DFT results

Formula	System	Theory	Remark	Stable charge with the Fermi level at the VBM of amorphous InGaZn4O7 [e]	Stable charge with the Fermi level at the CBM of amorphous InGaZn4O7 [e]
defect complex of an oxygen vacancy and an added hydrogen atom near the a-HfO2/a-InGaZn4O7 heterointerface	depth in a-InGaZn4O7 = 1.8 Å, relative to interface 1	TASK	one site in one model; shallow levels aren't counted; the passivant doesn't stay bonded at the defect; includes a wider rearrangement of the stack	3	1